First-principles data

[PBE+D3(BJ)] Al3 As2 Ga2 In1 P4 (Cm) (remark: doubtful: it includes the strain energy of another functional's geometry): ΔE_mix vs. Cm GaAl2P2As and Cm GaIn2P2As = 4.575 meV/atom